Calculated properties

According to r2SCAN, an orthorhombic Sc$_{2}$NiSi$_{3}$(111) slab (Fmmm, orthorhombic) (spin-paired calculation) has a surface energy of 1.3 J/m2.